According to r²SCAN, SnIr2O6 [No. 51] has a calculated VBM–CBM gap of 0.0 eV.